Simulation summary

HSE06-D3(BJ)//r²SCAN+rVV10 run on OH-terminated α-cristobalite SiO2(101) with 4.9 OH nm⁻² as single silanols, reaction O-AlMeCl* + H → O-AlMe* + HCl (ligand's removal by a hydrogen atom; following O-H* + AlMe2Cl → O-AlMeCl* + CH4; the grafted Al is bonded to one O and one OH of the surface), calculated in a cell of 1.63 square nanometers (remark: not checked against measurements; no other adsorption site was searched) finished: E(pre-reaction complex) − E(surface) − E(gas-phase reactant) = -0.04 eV